Calculated properties

InAlN2 (P3m1, #156) by revTPSS → calculated largest eigenvalue gap in the neighborhood of the Fermi level 0.482 eV, calculated energy gap between occupied and unoccupied states 0.482 eV [experiment: Al0.5In0.5N (alloy, wurtzite, P63mc): optical gap = 2.56 eV (film, sputtered on sapphire, degenerate n-type 10^20-10^21 cm-3, Burstein-Moss shifted)]